We ran r²SCAN+rVV10 on initially clean NiAl(110) after adsorption of 17.3 O atoms per nm² (0.92 nm² slab cell) (remark: a rebuilt layer, which a real surface needn't reach; from a provisional projection; r2SCAN+rVV10's magnetism here may be an artefact) and found that its initial mean ICOHP of intact Al–Ni backbonds, surface Al later bonded to 3 added O is -1.22 eV and its post-modification mean ICOHP of surviving back bonds to Ni at surface Al bonded to 3 added O is -1.31 eV. When nickel (100) surface, bare before adsorption, with 12.5 × 10¹⁴ H atoms/cm² adsorbed (0.96 nm² slab cell) is calculated with r²SCAN+rVV10 (remark: from a provisional projection), the ⟨ICOHP⟩ of intact Ni–Ni back bonds, before modification, surface Ni sites taking up 3 added H is -1.15 eV and the bond-averaged ICOHP for intact back bonds from surface Ni with 3 added H to neighboring Ni, after modification is -0.88 eV.